Crystal, Space group, Method, Remark, low-frequency dielectric constant
K2AcLaTe4, "P2/m, monoclinic", r²SCAN, -, 11.6
Y2Au2S3O, Pm, r²SCAN, doubtful: it relaxed to a cell whose proportions differ from the given one's by over 8%, 11.7